First-principles data

With r²SCAN, we obtain for ScIn2AlN4 (Cmmm) (remark: without LO-TO splitting) a highest zone-center phonon of 668 cm-1.